DFT results

| compound | space group | functional | remark | energy of mixing from KHO and CsHO in the Cmc21 structure [meV/atom] |
|---|---|---|---|---|
| ordered Cs₀.₂₅K₀.₇₅HO | P1 | LDA | doubtful: it includes the strain energy of another functional's geometry | 23.88 |